Calculated properties

baddeleyite-type hafnium oxide, W dopant on a Hf site complexed with an O self-interstitial, charge +1, spin 1/2, about C1 symmetry, nucleus: Hf with 8 O at 2.02 to 2.48 Å, 2.17 Å from the atom with the most spin by HSE06 (remark: this charge is never the stable one; the isotropic part lacks core polarization) → isotropic ¹⁷⁷Hf hyperfine coupling a -20.8 MHz, axial ¹⁷⁷Hf hyperfine coupling b (A∥ = a + 2b) -0.69 MHz